formula & space group & system & theory & remark & γ$_{surf}$ [J m-2] & measured \\
\hline
body-centered cubic K (0 0 1) surface & - & 13.0 Å slab & WC & doubtful: it includes the strain energy of another functional's geometry & 0.12 & K (Im-3m): mean surface energy = 0.12 J/m² \\
WAs$_2$ (1 0 0) surface & C2/m, no. 12 & 4.0 Å slab & GGA-PBEsol & doubtful: it includes the strain energy of another functional's geometry & 1.38 & - \\
In$_3$P$_2$Sb (11$\bar{2}$0) surface & P3m1, no. 156 & 8.6 Å slab & PET-MAD-S 1.6 (machine-learned potential) & - & 0.54 & - \\
NiRuGe$_2$ (0 0 1) surface & P2$_1$/m, no. 11 & 12.6 Å slab & GGA-PBE & doubtful: it includes the strain energy of another functional's geometry & 1.52 & - \\
In$_3$P$_2$As (11$\bar{2}$0) surface & P3m1, no. 156 & 4.2 Å slab & GGA-PBE & doubtful: it includes the strain energy of another functional's geometry & 0.46 & - \\
Mo$_2$As$_2$O (0001) surface & R$\bar{3}$m, no. 166 & 6.3 Å slab & PET-OMat-S (machine-learned potential) & - & 0.53 & - \\
T′-phase CuLa$_2$O$_4$ (1 0 0) surface & - & 5.9 Å slab & GGA-PBEsol & - & 1.10 & - \\
ordered Cd$_{0.25}$Zn$_{0.75}$O (11$\bar{2}$0) surface & P3m1, no. 156 & 5.0 Å slab & PBEsol+D3 & doubtful: it includes the strain energy of another functional's geometry & 1.33 & - \\
Mg$_2$CaSb$_2$ (10$\bar{1}$1) surface & P$\bar{3}$m1, no. 164 & 14.2 Å slab & GGA-PBEsol & - & 0.81 & - \\
BiCdS$_2$Br (1 0 0) surface & C2/m, no. 12 & 13.2 Å slab & r²SCAN & doubtful: it includes the strain energy of another functional's geometry & 0.39 & - \\
wurtzite InSb (11$\bar{2}$0) surface & - & 4.6 Å slab & PET-OMAD-S (machine-learned potential) & - & 0.36 & - \\
hexagonal La$_2$O$_3$ (0 0 1) surface & P$\bar{3}$m1, no. 164 & 18.1 Å slab & GGA-PBE & doubtful: it includes the strain energy of another functional's geometry & 0.59 & - \\